Computed values

The (111) surface of L12 TiPt3 (Pm-3m) (9.0 Å film) was studied in r2SCAN, where its density of states within about 0.2 eV of the Fermi level equals 0.481 states/eV per atom.
Within r2SCAN, the (100) face of tungsten molybdenum silicide WMoSi4 (Cmmm) (6.7 Å thin film) is found to have a density of states within about 0.2 eV of the Fermi level of 0.569 states/eV per atom.
The (110) face of NbPt2Al3 intermetallic (Pmc2_1) (7.4 Å thin film) was studied in r2SCAN, where its density of states within about 0.2 eV of the Fermi level equals 0.471 states/eV per atom.
Within LDA (VWN), the (0001) face of LiHg3 intermetallic (P6_3/mmc) (4.8 Å thin film) (remark: doubtful) is found to have a density of states within about 0.2 eV of the Fermi level of 0.525 states/eV per atom.
YRu2Si2 (I4/mmm) was studied in PBEsol, where its density of states within about 0.2 eV of the Fermi level equals 0.506 states/eV per atom.
A slab cut parallel to the (11-20) plane of TiS (titanium monosulfide) (approx. thickness 11 Å, Te instead of the outermost S) was studied in LDA, where its density of states within about 0.2 eV of the Fermi level equals 0.814 states/eV per atom, its spin polarisation near the Fermi level equals 15.40 % and its largest spin moment on one atom equals 0.262 μB.
The (10-10) surface of MoN (P63/mmc) (7.4 Å film) was studied in PBEsol, where its density of states within about 0.2 eV of the Fermi level equals 0.602 states/eV per atom.
The (111) surface of Co (Fm-3m) (8.1 Å film) was studied in PBE, where its density of states within about 0.2 eV of the Fermi level equals 0.812 states/eV per atom, its spin polarisation near the Fermi level equals -62.09 % and its largest spin moment on one atom equals 1.788 μB.
Within PBEsol, the (100) face of MgPb intermetallic (Pmma) (13.3 Å thin film) (remark: doubtful: the k-mesh, or the interpolation on it, may be too coarse) is found to have a density of states within about 0.2 eV of the Fermi level of 0.412 states/eV per atom.
Within PBEsol, HfTaSe2Te2 (Pm) is found to have a density of states within about 0.2 eV of the Fermi level of 0.441 states/eV per atom.
Within PBEsol, the (100) surface of Hf4PtCd (C2/m) (11.3 Å film) is found to have a density of states within about 0.2 eV of the Fermi level of 1.261 states/eV per atom.
a Ti2CN(11-20) slab (R-3m) (6.1 Å thin film) was studied in PBE, where its density of states within about 0.2 eV of the Fermi level equals 0.559 states/eV per atom.
The (100) face of titanium vanadium germanide TiVGe2 (Imm2) (6.4 Å thin film) was studied in PBE, where its density of states within about 0.2 eV of the Fermi level equals 0.869 states/eV per atom.
Within PBE, a slab cut parallel to the (100) plane of zirconium titanium silicide ZrTiSi2 (≈7-Å-thick layer, indices in the ordered crystal's lattice basis) is found to have a density of states within about 0.2 eV of the Fermi level of 0.604 states/eV per atom.
Within PBEsol, the (010) surface of CoMnP2 (Pmn21) (10.2 Å film) (remark: doubtful) is found to have a density of states within about 0.2 eV of the Fermi level of 0.852 states/eV per atom.
Within PBE, the (110) surface of AgSe (F-43m) (6.3 Å film) is found to have a density of states within about 0.2 eV of the Fermi level of 1.387 states/eV per atom.
AuCuSn2 intermetallic (Pnnm) was studied in SCAN, where its density of states within about 0.2 eV of the Fermi level equals 0.321 states/eV per atom.
A sheet of NbWMo2S8 (Pm) (1 layer) was studied in RPBE, where its density of states within about 0.2 eV of the Fermi level equals 0.307 states/eV per atom.
A two-dimensional structure of ScSbSeTe2 (R3m) (3-layer-thick film) was studied in vdW-DF-C09 (remark: doubtful), where its density of states within about 0.2 eV of the Fermi level equals 0.225 states/eV per atom.
Within PBE, the (11-20) face of AlWRu intermetallic (P3m1) (5.7 Å thin film) is found to have a density of states within about 0.2 eV of the Fermi level of 0.817 states/eV per atom.
Within PW91, the (110) surface of rock-salt TiN (Fm-3m) (7.4 Å film) is found to have a density of states within about 0.2 eV of the Fermi level of 0.480 states/eV per atom.
The (0001) surface of hcp Li (P63/mmc) (7.6 Å film) was studied in PBEsol, where its density of states within about 0.2 eV of the Fermi level equals 0.531 states/eV per atom.
A slab cut parallel to the (001) plane of barium platinum silicide BaPtSi (thickness ≈ 10 Å, indices referred to the ordered cell, Ag substituted for the outermost Pt) was studied in PBEsol, where its density of states within about 0.2 eV of the Fermi level equals 0.465 states/eV per atom.
Within PBE, the (110) face of HfZrZn intermetallic (I4mm) (6.8 Å thin film) is found to have a density of states within about 0.2 eV of the Fermi level of 0.997 states/eV per atom.